DFT results

La2HfZn3In6 (C2/m) / r2SCAN / D(E) averaged from about 0.4 eV below to about 0.4 eV above E_F: 0.388 states/eV per atom / maximum phonon frequency at Γ (simulation cell): 177.9 1/cm / energy of mixing ΔE_mix (reference states: HfZnIn₂ and LaZnIn₂, both in space group P4/mmm): 16.52 meV/atom
Lu₂NbVO₈ (I4̄) / SCAN / calculated band-gap energy: 3.21 eV
anti-K2NiF4-type Ca₄As₂O / PET-OMAD-S (machine-learned potential) (remark: without LO-TO splitting) / highest-frequency Γ mode without LO–TO splitting: 428 1/cm
AgRhS₂ (R3m) / PBEsol / longitudinal sound speed in the polycrystalline material: 4.804 km/s / aggregate shear-wave velocity V_S: 2.201 km/s / Θ_D (elastic): 284.1 K
Y₄As₃Sb (Cmmm) / r2SCAN+SOC / D(E) averaged from about 0.2 eV below to about 0.2 eV above E_F: 0.085 states/eV per atom
InSiTe₃ (P3̄1m) / r2SCAN+D3(BJ) / cell volume per atom: 31.3 A^3/atom
V2MoCr (Fm-3m), -0.75% uniaxial strain along [110] / HISS / calculated band-gap energy: 0.00 eV
SbSeCl (C2/m), under biaxial strain of +2% in the (100) plane / HSE06+D3 / cell parameter a: 12.70 Å / b: 4.021 Å / unit-cell parameter c: 8.784 Å / mass density: 4.518 g/cm^3 / mean nearest-neighbour (NN) spacing: 2.662 Å / d_min(Se–first shell): 2.595 Å
BiRhF₆ (R3̄) / SevenNet-0 (machine-learned potential) / Hill shear modulus: 18.46 GPa / Young's modulus E in the Hill approximation: 41.87 GPa / elastic tensor component C11: 36.53 GPa / elastic tensor component C12: -3.17 GPa / elastic tensor component C13: 17.36 GPa / elastic tensor component C33: 57.24 GPa
ScZrMo₄ (F4̄3m) / WC / D(E) averaged from about 0.2 eV below to about 0.2 eV above E_F: 0.756 states/eV per atom
Pb2Sn3HgSe6 (Cm) / vdW-DF-cx (remark: doubtful) / electron effective mass: 0.20 mₑ
BeRuTi₂ (P4/mmm) / PBEsol / cell volume per atom: 13.5 A^3/atom
Ga₂Ge₂O₇ (C2/m) / HSE06+BSE / n(589 nm) with excitonic effects: 1.946
Al₅PAs₄ (I4̄m2) / r2SCAN / mass density: 3.452 g/cm^3 / mean nearest-neighbour (NN) spacing: 2.436 Å / cell parameter a: 3.988 Å / unit-cell parameter c: 28.16 Å / average nearest-neighbor distance at the 4-coordinate Al site: 2.441 Å
Hg2Cd3SSe4 (Imm2) / r2SCAN / enthalpy of formation: -0.57 eV per atom
Cs3P (P6/mmm) / HSE06 / calculated band-gap energy: 0.00 eV